DFT results

Q: What does r²SCAN+rVV10 give for C20H16N6O8S2 [P-1]?
A: The nearest neighbours (C–S) is 1.73 Å.

Q: What does r2SCAN give for SmRe2 [P63/mmc]?
A: The nearest neighbours (Re–Re) is 2.67 Å and the nearest neighbours (Sm–Re) is 3.17 Å.

Q: What does r2SCAN give for Ba₂Sr₆RhIn [Fm3̄m]?
A: The nearest neighbours (Sr–Rh) is 2.96 Å, the nearest neighbours (Sr–In) is 3.37 Å and the nearest neighbours (Ba–Sr) is 4.48 Å.

Task: estimate the r2SCAN result for CeTh₂PuS₄ [P2/m].
Answer: nearest neighbours (Pu–S) 2.83 Å, nearest neighbours (Ce–S) 2.86 Å and nearest neighbours (Th–S) 2.86 Å

Task: estimate the r2SCAN result for Cu2HgF8 [P4/mcc].
Answer: nearest neighbours (Cu–F) 1.76 Å and nearest neighbours (Hg–F) 2.36 Å

Q: What does r2SCAN give for TiNbCu₂Sn₄ [P4mm]?
A: The nearest neighbours (Cu–Sn) is 2.60 Å, the nearest neighbours (Sn–Sn) is 2.86 Å, the nearest neighbours (Ti–Sn) is 2.94 Å and the nearest neighbours (Nb–Sn) is 2.96 Å.

Q: What does r2SCAN give for LaNiRhAs₂ [P4/nmm]?
A: The nearest neighbours (Ni–As) is 2.39 Å, the nearest neighbours (Rh–As) is 2.54 Å and the nearest neighbours (La–As) is 3.18 Å.

Q: What does r2SCAN give for SrPd₅Ga₂ [Immm]?
A: The nearest neighbours (Pd–Ga) is 2.41 Å and the nearest neighbours (Sr–Pd) is 3.30 Å.

Task: estimate the r²SCAN+rVV10 result for Na₅BiSe₄ [Immm].
Answer: nearest neighbours (Na–Se) 2.78 Å and nearest neighbours (Bi–Se) 2.99 Å

Task: estimate the r2SCAN result for BaMgSi [Pnma].
Answer: nearest neighbours (Mg–Si) 2.84 Å and nearest neighbours (Ba–Si) 3.38 Å

Task: estimate the r2SCAN result for MgPtIn₄ [Cmcm].
Answer: nearest neighbours (Mg–Pt) 2.77 Å, nearest neighbours (Pt–In) 2.80 Å and nearest neighbours (In–In) 2.88 Å

Q: What does r2SCAN give for Na₄Ce₃ThS₈ [R3̄m]?
A: The nearest neighbours (Th–S) is 2.82 Å, the nearest neighbours (Ce–S) is 2.87 Å and the nearest neighbours (Na–S) is 2.94 Å.

Task: estimate the r2SCAN result for CaLaRhPd [Amm2].
Answer: nearest neighbours (Rh–Pd) 2.79 Å, nearest neighbours (La–Rh) 2.95 Å and nearest neighbours (Ca–Pd) 2.96 Å

Q: What does r2SCAN give for Al₂(Se₂O₅)(SeO₃)₂ [Pc]?
A: The nearest neighbours (Se–O) is 1.66 Å and the nearest neighbours (Al–O) is 1.84 Å.

Task: estimate the r2SCAN result for CuPt₂Se₄ [Fd3̄m].
Answer: nearest neighbours (Cu–Se) 2.43 Å and nearest neighbours (Pt–Se) 2.53 Å

Task: estimate the r2SCAN result for Pd4Pt3 [C2/m].
Answer: nearest neighbours (Pd–Pd) 2.58 Å, nearest neighbours (Pd–Pt) 2.61 Å and nearest neighbours (Pt–Pt) 2.63 Å

Q: What does r2SCAN give for W₂Mn₂Fe₂GaAl [P4̄m2]?
A: The nearest neighbours (Fe–Al) is 2.58 Å, the nearest neighbours (Mn–Ga) is 2.58 Å, the nearest neighbours (W–Fe) is 2.58 Å and the nearest neighbours (W–Mn) is 2.58 Å.

Task: estimate the r2SCAN result for CoNiPt [Imm2].
Answer: nearest neighbours (Co–Ni) 2.55 Å and nearest neighbours (Ni–Pt) 2.57 Å

Task: estimate the r²SCAN+rVV10 result for Rb₂SnP₂ [Ibam].
Answer: nearest neighbours (Sn–P) 2.54 Å and nearest neighbours (Rb–P) 3.45 Å

Q: What does r2SCAN give for Cu2BSe3 [Cmc21]?
A: The nearest neighbours (B–Se) is 2.05 Å and the nearest neighbours (Cu–Se) is 2.35 Å.

Q: What does r²SCAN+U give for Rb₄Mn₃F₁₀ [I4/mmm]?
A: The nearest neighbours (Mn–F) is 2.10 Å and the nearest neighbours (Rb–F) is 2.78 Å.

Q: What does r²SCAN+rVV10 give for C₂₀H₁₆Cd₂N₁₀O₁₆ [P1̄]?
A: The nearest neighbours (O–H) is 0.97 Å, the nearest neighbours (C–H) is 1.08 Å, the nearest neighbours (O–N) is 1.23 Å, the nearest neighbours (C–O) is 1.25 Å, the nearest neighbours (C–N) is 1.32 Å and the nearest neighbours (C–C) is 1.38 Å.

Q: What does r2SCAN give for Sc₅MgCo₄ [P4/mmm]?
A: The nearest neighbours (Sc–Co) is 2.66 Å and the nearest neighbours (Mg–Mg) is 3.16 Å.

Task: estimate the r2SCAN result for Zr₄RuPd [Cmmm].
Answer: nearest neighbours (Zr–Ru) 2.85 Å and nearest neighbours (Zr–Pd) 2.86 Å